DFT results

[PET-OMat-S (machine-learned potential)] Al6MoTi (C2/m), (010) surface plane, 9.5 Å film: E_surf = 1.73 J/m2
[LDA] RbF (rubidium fluoride) (Fm-3m), (001) surface plane, 16.4 Å film: E_surf = 0.23 J/m2
[MACE-MPA-0 (machine-learned potential)] Zr2PtZn (P4mm), (110) surface, 4.7 Å film: E_surf = 1.20 J/m2
[MACE-MPA-0+D3(BJ) (machine-learned potential)] chalcopyrite silver indium sulfide, (110) surface plane, 4.1 Å film: E_surf = 0.52 J/m2
[MEAM (force field)] fcc zirconium, (111) surface plane, 12.9 Å film: E_surf = 2.06 J/m2 [measured: Zr (α (hcp), P63/mmc): mean surface energy 1.9 J/m²]
[PET-MAD-S 1.6 (machine-learned potential)] indium monotelluride-I, (100) surface plane, 8.6 Å film: E_surf = 0.15 J/m2
[PBEsol] β-tin silicon, (001) surface plane, 7.2 Å film: E_surf = 1.20 J/m2 [measured: Si (Fd-3m): surface energy 1.24 J/m² (single crystal, solid-vapour)]
[PBE+D3(BJ)] SnSeS (Imma), (110) surface, 13.5 Å film (remark: doubtful: it includes the strain energy of another functional's geometry): E_surf = 0.46 J/m2
[PBE] HfSiO4 (hafnium silicate) (I4_1/amd), (110) surface plane, 4.7 Å film: E_surf = 1.20 J/m2
[CHGNet 0.3.0 (machine-learned potential)] MoW2Nb (Cmm2), (010) surface plane, 9.0 Å film: E_surf = 2.07 J/m2
[PBE] MnP-type platinum silicide, (001) surface plane, 8.9 Å film (remark: doubtful: it includes the strain energy of another functional's geometry): E_surf = 1.60 J/m2
[PBE] C49 zirconium disilicide, (001) surface plane, 3.7 Å film: E_surf = 1.55 J/m2
[PBE] CuNiSe2S2 (P2/m), (110) surface plane, 8.7 Å film (remark: doubtful: it includes the strain energy of another functional's geometry): E_surf = 0.09 J/m2
[vdW-DF-cx] NiTiSi2 (Pmn2_1), (100) surface plane, 3.8 Å film (remark: doubtful: it includes the strain energy of another functional's geometry): E_surf = 1.90 J/m2
[PET-OMat-S (machine-learned potential)] W4BO (I-4m2), (100) surface plane, 8.7 Å film: E_surf = 1.61 J/m2
[PBE] GaAl4As5 (Imm2), (100) surface, 4.1 Å film: E_surf = 0.55 J/m2